DFT (r2SCAN) run on Hg3MgSSe3 (space group Pm, no. 6) finished: ΔHf = -0.6 eV atom⁻¹
vdW-DF-cx run on Au3Cu5 (space group Cmmm, no. 65) (remark: doubtful: it includes the strain energy of another functional's geometry) finished: ΔHf = 0.0 eV atom⁻¹
evGW0@r²SCAN run on GaAl3Sb4 (space group Pmm2, no. 25) finished: computed VBM–CBM gap = 1.6 eV
DFT (r2SCAN) run on Rh2ZnAl (space group Fm-3m) finished: bulk resistivity at room temperature = 3 uOhm cm